PBEsol run on CsAg3O2 (space group P-3m1, no. 164), under biaxial strain of -0.8% in the (0001) plane finished: E_strained − E_unstrained = 0.605 meV atom⁻¹, mean biaxial stress (tension positive) = -0.428 GPa
SevenNet-l3i5+D3(BJ) (machine-learned potential) run on Y2GeSiO7 (space group Cm, no. 8), uniaxial strain ε = -1% along [001] finished: volume = 13.7 Å³/atom